Calculated properties

Formula & Symmetry & Functional & Gap slope with pressure [meV/GPa] & Theoretical gap slope with log volume [eV] & Theoretical least direct gap slope with log volume [eV] & Log moment slope with log volume & Hydrostatic bulk modulus [GPa] \\
\hline
Hg$_{2}$Ru$_{2}$O$_{7}$ & #227 & r2SCAN & -2.4 & 0.43 & 0.43 & 0.38 & 182 \\